First-principles data

Sr$_2$Ti$_3$O$_8$ (No. 12), electron carriers / r2SCAN+SOC / Seebeck coefficient at 900 K (doping 1e+18 per cm³): -816 μV/K / Seebeck coefficient at 900 K (doping 1e+19 per cm³): -618 μV/K / Seebeck coefficient at 900 K (doping 1e+20 per cm³): -419 μV/K / Seebeck coefficient at 900 K (doping 1e+21 per cm³): -222 μV/K